formula & system & functional & remark & isotropic ¹⁷O hyperfine coupling [MHz] & principal ¹⁷O hyperfine value (smallest in size) [MHz] & principal ¹⁷O hyperfine value (middle in size) [MHz] & principal ¹⁷O hyperfine value (largest in size) [MHz] \\
\hline
amorphous Ga-Zn-O with Ga:Zn = 1:1 & O atom (neighbours Ga at 1.90 Å (which has 4 O), Zn at 1.99 Å (4 O), Zn at 2.00 Å (4 O), Zn at 2.04 Å (3 O); 3.24 Å from the defect) at an O vacancy with one H 2.5 Å away (charge 0; as H on metal; the missing O was bonded to 1 Ga and 2 Zn; the metals nearest to the vacant site are Ga at 1.6 Å, Zn at 1.7 Å, Zn at 2.3 Å, Ga at 3.2 Å and Ga at 3.4 Å) & HSE06 on r2SCAN geometries & not checked against measurements; a learned potential made the glass; this form is never the stable one in HSE06 & -27.3 & -19.8 & -19.9 & -42.2 \\
Ga2O3 with an amorphous structure & O atom (neighbours Ga at 1.86 Å (which has 4 O), Ga at 1.93 Å (5 O), Ga at 2.02 Å (5 O); 2.68 Å from the defect) at an O vacancy with one H 2.9 Å away (charge 0; as H on metal; the missing O was bonded to 3 Ga; the metals nearest to the vacant site are Ga at 1.4 Å, Ga at 1.8 Å, Ga at 2.6 Å, Ga at 3.4 Å and Ga at 3.5 Å) & HSE06 on r2SCAN geometries & not checked against measurements; a learned potential made the glass; this form is never the stable one in HSE06 & -85.0 & -61.0 & -62.0 & -131 \\
amorphous Ga-Zn-O with Ga:Zn = 2:1 & O atom (neighbours Ga at 1.85 Å (which has 2 O), Zn at 1.96 Å (4 O), Zn at 2.02 Å (4 O); 3.02 Å from the defect) at an O vacancy holding one H (charge 0; as H on metal; the missing O was bonded to 2 Ga and 1 Zn; nearest metals Zn at 1.7 Å, Ga at 2.1 Å, Ga at 2.5 Å, Ga at 3.0 Å and Ga at 3.2 Å) & HSE06 on r2SCAN geometries & not checked against measurements; a learned potential made the glass; it may ionize in a larger cell; this form is never the stable one in HSE06 & -80.0 & -64.0 & -65.0 & -111 \\